First-principles data

We ran r2SCAN+rVV10 on the reaction O-ZrCl3* + H2O → O-ZrCl2(OH)* + HCl (co-reactant's ligand exchange; following O-H* + ZrCl4 → O-ZrCl3* + HCl; the grafted Zr is bonded to two O and one OH of the surface) on hydroxylated monoclinic HfO2 (-111) with terminal and bridging OH densities of 2.3 and 2.3 nm⁻² respectively (1.31 nm² cell) and found that its top of the slab's occupied states referenced to vacuum before the step is -7.78 eV, its E_LUMO − E_vac of the slab before reaction is -3.04 eV, its position of the slab's highest filled level on the vacuum scale following the reaction and release of any volatile product is -7.08 eV and its lowest unoccupied orbital energy of the slab on the vacuum scale after the step, once any gaseous product has left is -2.30 eV.

We ran r2SCAN + T-matrix and Boltzmann transport on a nickel interstitial defect (Ni_i) in ZB indium(III) phosphide (charge +1, 1 unpaired electron, no free-carrier scattering) (remark: this method missed its lab check on dopants that give free carriers; the defect's scattering is probably a little low; leaves out scattering by the defect's spin or reorientation) and found that its concentration of defects at which the phonon thermal conductivity at 300 K falls by 10% is 3.2e+18 per cm³ and its concentration of defects at which the phonon thermal conductivity at 300 K falls by 50% is 5e+19 per cm³.